N impurity in the Σ5 (001) twist GB of fcc Cu, solute concentration at the boundary of 1 atom/0.64 nm² by PBEsol (remark: the same calculation in r2SCAN missed its lab check) -> segregation energy from an interstitial site in bulk Cu (negative if bound) (most stable site) -0.65 eV
aqueous YF2(H2O)-OY(OH)2(H2O) + HF reaction (Y–O cleavage, Y2O3 cluster model), with 3 extra explicit water molecules and 1 M etchant, route where the new group first attaches to the metal by ωB97M-V/SMD//B3LYP-D4 (remark: this method missed its lab check; the change with temperature is unreliable; the metal has fewer neighbors than in many solids, so may react far more easily than its film; the metal may hold too few waters; ωB97M-V's barriers on metals are below measured ones; forms with a further bridge, which can be much lower, were left out) -> Gibbs energy barrier at 80 °C (largest rise from the reactants or any minimum reached first) 47.9 kJ/mol, log10 of the Eyring rate per bond in s⁻¹ (80 °C, 1 mol/L of etchant) 5.8
low-density amorphous InGaZnO4 (5.53 g/cm³), O atom (bonded to 2 In and 2 Zn; 3.99 Å from the defect) at interstitial H (charge -1; as a hydroxyl; nearest metals Ga at 2.4 Å, In at 2.6 Å, In at 2.7 Å, Ga at 2.7 Å and Ga at 2.9 Å) by r2SCAN (remark: such values missed their lab check; a learned potential made the glass; metals trap two of the electrons, and in HSE06 such forms are almost never as stable as charge +1; the sign means little, as η is near 1) -> quadrupole coupling C_Q of ¹⁷O 0.92 MHz, field-gradient asymmetry η 0.93
F_O substitutional defect in the Pt(111)/m-HfO2(010)/Pt(111) heterostructure, site coordinated to 2 Hf and 1 Pt, 2.4 Å from the electrode's surface plane at interface 1, 9.4×10¹³ cm⁻² by r2SCAN (remark: one site in one model; not checked against measurements) -> formation energy at the electrode's Fermi level (against F2 molecules and O2 molecules) -1.16 eV
SiH2Br2(a) → SiH2Br(a) + Br(a) on the Mo(110) facet by harmonic transition-state theory on rev-vdW-DF2 (remark: this method missed its lab check on barriers; it probably has a faster way to split; further bonds break past the saddle) -> log10 of the forward rate constant in s⁻¹ (200 °C) 12.3, log10 of the forward rate constant in s⁻¹ (300 °C) 12.4, log10 of the forward rate constant in s⁻¹ (400 °C) 12.5, log10 of the backward rate constant in s⁻¹ (300 °C, per site at unit coverages) 2.9, log10 of the reaction probability per collision from the gas (300 °C) 0.0
Hacac adsorbed on Al/Rh-terminated RhAl(110), Hacac: acetylacetone (enol) by RPBE//rev-vdW-DF2 (remark: the same calculation in rev-vdW-DF2 missed its lab check) -> adsorption energy (negative if bound) 0.55 eV, formation energy (against CH4(g), H2O(g) and H2(g)) 6.66 eV
one Cu atom on free-standing pristine monolayer 1T-PtSe2 by HSE06+rVV10 on r²SCAN+rVV10 geometries (remark: not checked against measurements) -> barrier to pass through the sheet from where it lands 1.53 eV, barrier to pass through the sheet from its deepest site 1.56 eV
Ru (0001), bare, reaction Ru(dmbd)(CO)3 → C9H9O3Ru* + H* (by C-H scission; Ru(dmbd)(CO)3 = tricarbonyl(2,3-dimethylbutadiene)ruthenium) at a full inhibitor layer of butylphosphonic acid (bound by BuPO3H2 → PC4H10O3* + ½ H2; 5.7 per nm²), less one molecule per cell,, simulation cell cross-section 1.57 nm² by optB88-vdW//r²SCAN+rVV10 (remark: not checked against measurements; from a constrained structure, not a true saddle; the reference layer relaxed to a lower form) -> transition-state energy (relative to the separated reactants) 3.41 eV, activation barrier (from the adsorbed state) 4.03 eV, shift of the transition-state energy by the inhibitor (inhibited less uninhibited surface, each at its best site) 6.28 eV
NO adsorbed on the bare (111) facet of Pt, not dissociated, surface concentration 0.94E14 cm-2 by rev-vdW-DF2 (remark: the same calculation in r2SCAN+rVV10 missed its lab check) -> adsorption energy (negative if bound) -2.02 eV
amorphous multicomponent oxide with In, Ga and Zn cations in a mole ratio of 3:2:1, O atom (bonded to 1 In, 2 Ga and 1 Zn; 2.89 Å from the defect) at an O vacancy holding one H (charge -1; as H on metal; the missing O was bonded to 2 In and 2 Ga; nearest metals In at 2.0 Å, In at 2.3 Å, Ga at 2.3 Å, Ga at 2.3 Å and In at 2.9 Å) by r2SCAN (remark: such values missed their lab check; a learned potential made the glass; it may ionize in a larger cell; metals trap two of the electrons, and in HSE06 such forms are almost never as stable as charge +1) -> quadrupole coupling C_Q of ¹⁷O 3.07 MHz, field-gradient asymmetry η 0.20
amorphous multicomponent oxide with In, Ga and Zn cations in a mole ratio of 4:2:3, Zn atom (bonded to 4 O; to 5 O without the defect; 3.86 Å from the defect) at interstitial H (charge +1; as a hydroxyl; nearest metals Zn at 2.3 Å, Zn at 2.4 Å, Zn at 2.4 Å, In at 2.5 Å and Ga at 3.0 Å) by LAK on r²SCAN geometries (remark: such values missed their lab check; a learned potential made the glass; the sign means little, as η is near 1) -> quadrupole coupling C_Q of ⁶⁷Zn -15.3 MHz
NH3_ad + I_ad → NH2_ad + HI_ad on TiSi(210) (Si-terminated, b < c < a) by rev-vdW-DF2 -> N-H distance in the transition state (breaking bond) 2.99 Å, H-I distance in the transition state (forming bond) 1.65 Å, magnitude of the transition state's imaginary frequency (rigid slab) 120 cm-1, net Bader charge on the adsorbate in the transition state -0.49 e, zero-point correction to the forward barrier -0.21 eV
gaseous Ir(O)H2⁺, triplet, cation of: dihydridooxoiridium by ωB97X-D3(BJ) -> Ir-O distance 1.691 Å, Ir-H distance (center to ligand) 1.543 Å, H-Ir-H angle 84 degrees, smallest H-Ir-O angle 95 degrees, largest H-Ir-O angle 96 degrees
polar Pca2₁ phase of Hf0.5Zr0.5O2 with 6.25 cat.% Ca and 6.25 cat.% W, cell and ions relaxed to zero stress, single Hf14Zr14Ca2W2O64 SQS cell, single-domain state, 1 along the long axis, 3 along P measured from the fluorite phase by r²SCAN+rVV10 (remark: not checked against measurements) -> elastic constant C44 86 GPa, elastic constant C55 85 GPa, elastic constant C66 122 GPa
amorphous In2O3, O atom (bonded to 3 In; 2.87 Å from the defect) at an O vacancy (charge +2; the missing O was bonded to 3 In; nearest metals In at 2.2 Å, In at 2.4 Å, In at 2.6 Å, In at 3.2 Å and In at 3.6 Å) by LAK on r²SCAN geometries (remark: such values missed their lab check; a learned potential made the glass) -> quadrupole coupling C_Q of ¹⁷O 4.73 MHz
fluorinated (-111) surface of monoclinic HfO2 with 18.3 fluorine atoms per square nanometer, one impact of a neutral 5 eV H atom, incident along the normal, aimed at a point 0.1 Å from the highest Hf atom, on a line that passes 0.54 Å from F 1.8 Å above the top and 0.10 Å from Hf at the top, slab at 0 K by r²SCAN molecular dynamics (remark: not checked against measurements; the total energy wasn't well conserved; one trajectory, not a mean) -> kinetic energy of the reflected H 4.27 eV, share of its energy that the reflected H keeps 85.4 %
free pair of neutral helium and krypton atoms, lowest-energy electronic state found by scalar-relativistic r²SCAN -> highest occupied orbital energy (0.3 Å apart) -3.25 eV, highest occupied orbital energy (0.35 Å apart) -3.21 eV, highest occupied orbital energy (0.4 Å apart) -3.13 eV, highest occupied orbital energy (0.45 Å apart) -3.09 eV, highest occupied orbital energy (0.5 Å apart) -3.13 eV, highest occupied orbital energy (0.6 Å apart) -3.24 eV
gallium replacing one aluminum atom in the outermost layer of the (110) surface of RuAl terminated by aluminum and ruthenium by BEEF-vdW on rescaled rev-vdW-DF2 geometries (remark: the same calculation in rev-vdW-DF2 missed its lab check on pure metals) -> substitution energy (Ga taken from gaseous GaH3 minus 3/2 H2, Al returned to solid Al) -1.11 eV, segregation energy (from the like site 4.2 Å deep, negative if this site is favored) -0.50 eV
bare W(110), reaction Mo(CO)6 → Mo(CO)5* + CO* at a full inhibitor layer of benzaldehyde (bound by benzaldehyde → C7H5O* + ½ H2; 2.0 per nm²), less one molecule per cell,, 1.48 nm² cell, gas at 10 Pa by transition-state theory on optB88-vdW//r²SCAN+rVV10 (remark: not checked against measurements; from a constrained structure, not a true saddle; with estimated vibrations) -> log10 of the rate constant of the reaction from the adsorbed state in s⁻¹ (250 °C) 12.5
aqueous cleavage of the Al-O bond of Al(OH)2(H2O)-OSi(OH)3 (a cluster model of a silicate of Al) by water, hydrolysis in pure water, 3 additional explicit water molecules by PBE0-D3(BJ)/SMD//B3LYP-D4 (remark: this method missed its lab check; includes the metal's uptake of water; the metal may hold too few waters; forms with a further bridge, which can be much lower, were left out) -> Gibbs energy of the reactant complex relative to the separated reactants (25 °C) -22.7 kJ/mol, Gibbs energy of the transition state relative to the separated reactants (Al-O breaks, 25 °C) 21.4 kJ/mol, Gibbs energy of the product complex relative to the separated reactants (25 °C) 1.3 kJ/mol
Si dangling-bond trap with three C back-bonds near the nitridated SiO2/4H-SiC interface on the polar faces, 0.7 Å into the 4H-SiC from interface 1, the Si face, (0001), of 4H-SiC against nitrided SiO2, total charge 0, reaction: Si-H + H′2 → Si-H′ + HH′ by r2SCAN (remark: one path at one site in one model; the same calculation in HSE06 missed its lab check) -> energy of the initial state relative to the neutral passivated site alone and H2 in the gas 0.29 eV, energy of the transition state relative to the neutral passivated site alone and H2 in the gas 2.72 eV, energy of the final state relative to the neutral passivated site alone and H2 in the gas 0.29 eV
CH3CH(CH3)NHCCH on the Co/Si-terminated (100) surface of CoSi by RPBE//rev-vdW-DF2 (remark: the same calculation in rev-vdW-DF2 missed its lab check on binding energies) -> harmonic free energy of adsorption at 10 Pa (200 °C) -0.40 eV, harmonic free energy of adsorption at 10 Pa (300 °C) -0.10 eV, harmonic free energy of adsorption at 10 Pa (400 °C) 0.20 eV
gas-phase ion-pair formation e⁻ + AlCl(NMe2) → Al(NMe2)⁺ + Cl⁻ + e⁻ by ωB97M-V//ωB97X-D3(BJ) (remark: not checked against measurements; unsure, as CCSD(T) disagrees) -> thermochemical threshold energy at 0 K 7.31 eV
reaction Co(EtCp)2* → Co(cyclo[C(CHCH3)CHCHCHCH])(EtCp)* + H* on Si-terminated CoSi2(111) by optB88-vdW//rev-vdW-DF2 (remark: the same calculation in rev-vdW-DF2 missed its lab check; the barrier may be too low, as DFT didn't follow the whole path) -> activation barrier from the adsorbed reactant 1.38 eV, energy of the transition state relative to the gas-phase reactant -0.57 eV
Rh (Fm-3m), open ledge with line direction [11-2] on the (111)-oriented surface, non-reconstructed (132) vicinal slab, 1 ML step height, 5.3 Å terrace width by PBEsol -> lowering of the step energy by relaxation (per period) 136 meV, number of missing neighbours per period (within 3.20 Å, beyond the terraces') 4, step period 4.62 Å, step height 2.18 Å
amorphous Ta2O5 with 4.7×10¹⁴ OH/cm², bis(ethylcyclopentadienyl)ruthenium adsorbed on a full inhibitor layer of aniline (bound by aniline + OH* → C6H6N* + H2O; 3.9 per nm²), less one molecule per cell,, 10 Pa gas pressure, 1.27 nm² cell by transition-state theory on optB88-vdW//r²SCAN+rVV10 (remark: not checked against measurements; crowded by its periodic images; one patch of a glass that a learned potential made; the slab has a lower form; with estimated vibrations) -> log10 of the equilibrium fractional coverage by the intact molecule, ignoring reactions (250 °C) -6.1
aqueous Si(OH)3-OSi(OH)F2 + HF reaction (Si–O cleavage, SiO2 cluster model), associative attack at 1 molar etchant, with 3 more water molecules included explicitly by PBE0-D3(BJ)/SMD//B3LYP-D4 (remark: this method missed its lab check; the change with temperature is unreliable) -> log10 of the Eyring rate per bond in s⁻¹ (80 °C, 1 mol/L of etchant) 5.7
rearranged F-containing amorphous SiO2 after replacement of 1.4 O/nm² with 2 F each, reaction O(surface) + 2 HF(g) → 2 F(surface) + H2O(g), 1.45 nm^2 surface supercell by RPBE//r²SCAN+rVV10 (remark: not checked against measurements; one patch of a glass that a learned potential made) -> mean reaction energy (from zero up to this coverage) -1.13 eV, mean reaction energy (from 0.7 per nm² up to this coverage) -1.00 eV
bare TiN(100), reaction [C4H7O]* + MoCl5 → Cl* + [C4H7O]MoCl4* at a full inhibitor layer of butanal (bound by butanal → C4H7O* + ½ H2; 5.6 per nm²), 1.78 nm² cell by rev-vdW-DF2//r²SCAN+rVV10 (remark: not checked against measurements; other bonds change too) -> reaction energy (from the separated reactants to the adsorbed products) -1.97 eV
β-MoSi2 (P6222), interstitial As by r2SCAN -> distance from the As atom to its nearest neighbour, Si (charge -1) 2.10 Å
beta-Si3N4, Fe interstitial, charge -2, spin 1, about Cs symmetry, nucleus: N with 4 Si at 1.80 to 1.89 Å, 2.78 Å from the atom with the most spin by DD-PBE0 on HSE06 geometries -> isotropic ¹⁴N hyperfine coupling a -5.89 MHz, axial ¹⁴N hyperfine coupling b (A∥ = a + 2b) -0.91 MHz, net spin on the atom (in its Voronoi cell) -0.085 electrons
NH3 adsorbed on hydroxylated monoclinic ZrO2(-111), with 2.3 terminal OH, 2.3 bridging OH and 2.3 H2O per nm², coverage 0.75 per nm², intact by r²SCAN+rVV10 -> deformation energy of the surface 0.20 eV, deformation energy of the adsorbate 0.01 eV, interaction energy of the deformed adsorbate and surface -1.37 eV, nonlocal dispersion term of the adsorption energy -0.16 eV, zero-point energy change on adsorption 0.12 eV, highest harmonic wavenumber of the adsorbate 3580 cm-1